DFT results

With PET-MAD-S 1.6 (machine-learned potential), we obtain for Ir₄Mg₃Si (space group I4/mmm) (remark: without LO-TO splitting) a highest phonon wavenumber at q = 0 (without LO–TO splitting) of 397 1/cm.